formula & symmetry & system & theory & calculated energy band gap [eV] \\
\hline
Co$_{2}$PtSi$_{6}$ & Immm & (001) slab, 5.8 Å film & vdW-DF-cx & 0.00 \\
Hf$_{2}$PbSrO$_{6}$ & I$\bar{4}$2m & - & PBEsol & 3.44 \\